* inverse perovskite BaH3Li: PBEsol calculated lowest direct bandgap 2.500 eV